Computed values

hybrid DFT (HSE06) gives a neutral Ga vacancy in NbV2Ga2 (P4/mbm) (30-atom cell, from the pure elements) (remark: doubtful: it includes the strain energy of another functional's geometry) a formation energy of 3.5 eV.
r2SCAN+rVV10 predicts that a gold substitutional on aluminum (AuAl) in wurtzite AlN (P6₃mc) (1 out of 36) has a net spin magnetization integrated over the cell of 2 μB and a largest local magnetic moment (spin contribution) of 0.495 μB.
optB88-vdW predicts that Au substituting for Sc in wolframite-type ScTaO4 (P2/c) (1 in 4) has a net spin magnetization integrated over the cell of 1.991 μB and a largest local magnetic moment (spin contribution) of 0.839 μB.
PBEsol+D3(BJ) predicts that Li₃As (0001) (P6₃/mmc) (thickness t = 11.7 Å) has a conduction band minimum below the vacuum level of 1.7 eV.
DFT-LDA gives a neutral Zn vacancy (next to 1 Se and 3 Te) in CdZn2Se2Te (P3m1) (24-atom cell, from the pure elements) (remark: doubtful: it includes the strain energy of another functional's geometry) a formation energy of 2.2 eV.
DFT (PBEsol) predicts that the (11-20) surface of Ni3N (P6322) (9.1 Å film) has a density of states within about 0.2 eV of the Fermi energy of 0.734 states/eV per atom.
r2SCAN+rVV10 gives CaCoNiSi₂ (100) (I-4m2) (thickness t = 5.8 Å) a work function Φ of 4.0 eV.
DFT (r2SCAN) predicts that a neutral native phosphorus interstitial (Pᵢ) in In₂BPAs₂ (Imm2) (30-atom supercell) has a density of states within about 0.4 eV of the Fermi energy of 0.102 states/eV per atom.
SevenNet-0 (machine-learned potential) predicts that neutral antisite manganese on the vanadium sublattice (Mn_V) in V₂MnBr₆ (C2/m) (27-atom simulation cell, with respect to the elemental phases) (remark: not the ground state; doubtful: it includes the strain energy of another functional's geometry) has a formation energy of 0.0 eV.
DFT (r2SCAN) gives a palladium substitutional on gold (PdAu) in FeAuSb₄ (P2₁/c) (1 out of 4) a lattice parameter a of 6.417 angstrom, a b-axis length of 6.450 angstrom, a lattice parameter c of 6.529 angstrom, a mean dopant–neighbour distance over the 6 closest atoms of 2.780 angstrom and a per-atom volume change ΔV/V0 of -0.820 %.
PBEsol+DMFT predicts that neutral antisite barium on the potassium sublattice (BaK) in K₂BaMo₂O₈ (R-3m) (26-atom supercell) has a largest long-lived d-shell local moment in the paramagnetic state of 0.768 μB and a largest equal-time local magnetic moment of any d shell of 1.647 μB.
DFT-LDA gives neutral antisite aluminum on the titanium sublattice (AlTi) (next to 10 Al and 2 Ti) in Ti₃Al₇ (P-1) (30-atom supercell) a density of states within about 0.4 eV of the Fermi energy of 0.474 states/eV per atom.
SevenNet-0 (machine-learned potential) gives LaInAl (Pnma) a B0 of 55 GPa.
r2SCAN+rVV10 predicts that the neutral oxygen vacancy (VO) (site 3 of 3) in Cs₃MnO₃ (P1) (28-atom simulation cell, with respect to the elemental phases) (remark: doubtful: it includes the strain energy of another functional's geometry) has a formation energy of 4.4 eV.
DFT (r2SCAN) gives CaHf₃N (R-3m) a density of states within about 0.4 eV of the Fermi energy of 0.772 states/eV per atom.
PET-MAD-S 1.6 (machine-learned potential) gives ZnSbTe₂Cl (C2/m) a θD from elastic constants of 145.7 K.
DFT (PBEsol) gives the neutral nickel vacancy (VNi) in WPt₆Ni (P4/mmm) (32-atom supercell) (remark: doubtful) a net spin magnetization integrated over the cell of 1.991 μB.
MACE-MPA-0 (machine-learned potential) predicts that the (010) surface of Ga5AlN3Sb3 (Cm) (11.1 Å film) has a specific surface energy of 0.2 J m-2.
DD-RSH-CAM gives neutral antisite strontium on the potassium sublattice (SrK) in K₂SrNiN₆O₁₂ (Fm-3) (44-atom supercell) a calculated width of the largest electronic gap close to EF of 3.719 eV, a calculated HOMO-LUMO energy gap ΔEHL of 0.000 eV, a net spin magnetization integrated over the cell of 3 μB and a largest local magnetic moment (spin contribution) of 1.764 μB.
hybrid DFT (HSE06) predicts that a chlorine substitutional on oxygen (ClO) in KBa₂BiO (P2/m) (1 out of 6) has a calculated width of the largest electronic gap close to EF of 0.706 eV and a calculated HOMO-LUMO energy gap ΔEHL of 0.000 eV.
MACE-MPA-0 (machine-learned potential) gives RuCo₅Ni₄ (Pm) a G_VRH of 101.8 GPa, a VRH Young's modulus of 263.8 GPa and a Hill-averaged Poisson ratio of 0.295.
DFT (r2SCAN) gives Ti₃Fe₄Ga (110) (P4/mmm) (thickness t = 8.2 Å) (remark: doubtful: it includes the strain energy of another functional's geometry) a specific surface energy of 2.1 J m-2.
hybrid DFT (HSE06) predicts that a manganese substitutional on titanium (MnTi) in Ti₂NbSi₂ (P4/mbm) (1 out of 12) (remark: doubtful: it includes the strain energy of another functional's geometry) has a substitutional energy of 2.1 eV.
DFT (r2SCAN) predicts that a (100)-oriented slab of GdVO₄ (ca. 7 Å thick, outermost oxygen exchanged for sulfur) has a conduction band minimum below the vacuum level of 4.8 eV.